F⁻ formation from gaseous IrHF₃ by electron-induced ion-pair dissociation, leaving IrHF₂⁺ was studied in r2SCAN-D4//ωB97X-D3(BJ) (remark: not checked against measurements), where its 0 K thermochemical threshold energy equals 9.94 eV.
the fragmentation of gaseous TeHI⁺ to TeH⁺ and a neutral I atom was studied in ωB97M-V//ωB97X-D3(BJ) (remark: not checked against measurements), where its ΔE_diss(0 K) equals 1.99 eV.